{"compound": "Ti5Si3", "space_group": "P63/mcm, #193", "system": "vacancy-assisted platinum migration, replacing titanium, paired with a vacancy on the Ti sublattice, rich limits from elemental solids or vacancy formation energy falling to zero, secondary compounds ignored", "method": "PBEsol on r2SCAN geometries", "remark": "the same calculation in r2SCAN missed its lab check; a lower electronic state may exist; diffusion in real samples may be far faster", "activation energy for diffusion including vacancy formation in the titanium-rich limit [eV]": 5.30, "activation energy for diffusion including vacancy formation in the silicon-rich limit [eV]": 3.95}
{"compound": "TiSi2", "space_group": "Fddd, #70", "system": "vacancy-assisted nickel migration, substitutional on the Si site, paired with a Si vacancy, a < b < c setting, chemical potentials limited by the elemental phases or spontaneous vacancy formation, competing compounds neglected", "method": "r²SCAN", "remark": "this method missed its lab check; diffusion in real samples may be far faster", "activation energy for diffusion including vacancy formation in the titanium-rich limit [eV]": 2.07, "activation energy for diffusion including vacancy formation in the silicon-rich limit [eV]": 2.86}
{"compound": "Zr", "space_group": "P63/mmc, #194", "system": "vacancy-assisted tantalum migration, replacing zirconium, with a zirconium-site vacancy as its partner", "method": "optB86b-vdW on r2SCAN geometries", "remark": "the same calculation in r2SCAN missed its lab check on differences between solutes", "activation energy of diffusion with equilibrium vacancies [eV]": 2.94, "extrinsic diffusion activation energy (fixed vacancy concentration) [eV]": 0.77}
{"compound": "TiC", "space_group": "Fm-3m, #225", "system": "vacancy-assisted tungsten migration, replacing titanium, paired with a vacancy on the Ti sublattice, rich limits from elemental solids or vacancy formation energy falling to zero, secondary compounds ignored", "method": "r²SCAN", "remark": "this method missed its lab check; a lower, disordered structure isn't counted; a lower path may be missing; diffusion in real samples may be far faster", "activation energy for diffusion including vacancy formation in the titanium-rich limit [eV]": 10.73, "activation energy for diffusion including vacancy formation in the carbon-rich limit [eV]": 9.93}